compound  system  functional  remark  ΔΔE_ads vs. clean surface (positive = weaker binding) [eV]
CHOH adsorbed on Rh(111) precovered with 1.9 (MeCp) per nm²  1.57 nm² cell  RPBE//rev-vdW-DF2  the same calculation in rev-vdW-DF2 missed its lab check on clean surfaces; the clean surface's cell may differ in width  0.16
HCOOH adsorbed on Ir(111) precovered with 1.9 (Cp) per nm²  1.61 nm² cell  r²SCAN+rVV10//rev-vdW-DF2  the same calculation in rev-vdW-DF2 missed its lab check on clean surfaces; the layer has a lower arrangement that the search missed; the clean surface's cell may differ in width  0.14
Ru(chd) adsorbed on Ru(10-15) precovered with 11.8 O per nm²  1.35 nm² cell, chd: 1,3-cyclohexadiene  r²SCAN+rVV10//rev-vdW-DF2  the same calculation in rev-vdW-DF2 missed its lab check on clean surfaces; the layer rearranges into a higher form than its reference, and a lower one may exist; the search may have missed a lower arrangement of the layer; it binds differently on the clean surface  1.50
NH3 adsorbed on Mo(110) precovered with 1.1 PhMe per nm²  1.75 nm² surface supercell  rev-vdW-DF2  this method missed its lab check on clean surfaces; the clean surface's cell may differ in width  0.18